Within r2SCAN+U, Rb$_{3}$NpF$_{6}$ in P2$_{1}$/c is found to have a magnetisation of 0.21 T.

Within r2SCAN, VRuRhAl in F$\bar{4}$3m is found to have a magnetisation of 0.22 T and a spin polarisation at Fermi level of 96 %.